First-principles data

Si(110):H (one H per top-layer Si), reaction Si-H* + Ti(NMe2)4 → Si-Ti(NMe2)3* + HNMe2 (ligand exchange on a hydrogen-ended surface), in-plane supercell area of 1.25 nm² by rev-vdW-DF2//r²SCAN+rVV10 (remark: not checked against measurements) -> reaction energy from separated reactants to separated products 0.09 eV
a-GeSe, reaction Ge-Ge + NH3 → Ge-NH2 + H-Ge of one molecule with one Ge-Ge bond, minimum from a search over such bonds by r²SCAN+rVV10 (remark: this method missed its lab check on reaction energies; a learned potential made the glass) -> reaction energy relative to the gas-phase molecule and the pristine glass (negative = exothermic) 0.38 eV
H-covered (111) surface of diamond, reaction Cl(g) + H* → HCl(g) (abstraction by a radical) at a surface C atom, A = 0.88 nm² per surface cell by HSE06-D3(BJ)//r²SCAN+rVV10 with a CCSD(T) cluster correction (remark: not checked against measurements) -> reaction energy from separated reactants to separated products 0.08 eV
hydroxylated rutile-SnO2(110) carrying 4.7 terminal OH nm⁻² and 4.7 bridging OH nm⁻², reaction O-H* + O-Sn(tBu)(NMe2)2* → (O)2Sn(tBu)(NMe2)* + HNMe2 (later ligand exchange; following O-H* + Sn(tBu)(NMe2)3 → O-Sn(tBu)(NMe2)2* + HNMe2; the grafted Sn is bonded to one O of the surface), A = 1.29 nm² per surface cell by HSE06-D3(BJ)//r²SCAN+rVV10 (remark: not checked against measurements; sensitive to the slab's thickness) -> reaction energy to the separated products 0.31 eV, overall reaction energy to separated products, best site found 0.16 eV, energy change of reaction up to the adsorbed products -0.41 eV, desorption energy E_des (gaseous product) 0.71 eV
GaN(0001), with three F for every four top Ga atoms, ligand transfer F* + SiHCl(CH3)2 → Cl* + SiHF(CH3)2, which hands Cl to a top Ga atom (originally bonded to 3 N and 3 F), 1.40 nm² cell by r²SCAN+rVV10 (remark: not checked against measurements; other bonds change too; the polar slab has an unscreened field) -> reaction energy from the separated reactants to the separated products -0.64 eV, desorption energy of the product molecule 1.30 eV
dissociation of adsorbed HCHO into HCO* and H* on Ru(0001) bearing 1.3 1,5-cyclooctadiene per nm², 1.59 nm² cell, cod: 1,5-cyclooctadiene by optB88-vdW//rev-vdW-DF2 (remark: not checked against measurements) -> surface reaction energy ΔE, each adsorbate in its own cell -0.29 eV
hydrogen-terminated germanium (110) with one Ge-H bond per top-layer atom, etch step F2(g) → F (on the site's neighbour Ge) + F (on the site's own Ge), with the surface's Ge-Ge (the named bond) parted (the first reaction of F2 near the Ge-Ge chain bond of (*Ge)(*GeH)2GeF), simulation cell of 1.36 nm² by rev-vdW-DF2//r²SCAN+rVV10 (remark: not checked against measurements) -> energy change on forming the product from the separated reactants -5.37 eV
the reaction CHCH2NH2* → CCH2NH2* + H* on Co/Si-terminated CoSi2(110) by optB88-vdW//rev-vdW-DF2 (remark: not checked against measurements) -> surface reaction energy ΔE, each adsorbate in its own cell 0.82 eV
otherwise H-covered AlN(0001), reaction Cl* + H* → HCl(g) (recombinative desorption) at two neighbouring top atoms (Al-Cl and Al-H), H on three top atoms in four, 1.00 nm² cell by rev-vdW-DF2//r²SCAN+rVV10 (remark: not checked against measurements) -> reaction energy to the separated products 3.96 eV
adsorbate-free Al(111), reaction Br* + H* → HBr (ligand's removal by adsorbed hydrogen; following HBr → Br* + H*), A = 1.10 nm² per surface cell by r²SCAN+rVV10 (remark: not checked against measurements) -> reaction energy to the separated products 1.22 eV, energy change of reaction up to the adsorbed products 0.99 eV, desorption energy E_des (gaseous product) 0.22 eV
H2O(ads) → OH(ads) + H(ads) on Ir(111) at a CH2CHCH2 precoverage of 2.9 nm⁻², in-plane cell area 1.03 nm² by RPBE//rev-vdW-DF2 (remark: not checked against measurements) -> surface reaction energy ΔE, each adsorbate in its own cell 0.40 eV
the reaction CHNH2* → NH2* + CH* on Sc/Si-terminated ScSi(010) (axes c < a < b) by optB88-vdW//rev-vdW-DF2 (remark: not checked against measurements) -> surface reaction energy ΔE, each adsorbate in its own cell -1.52 eV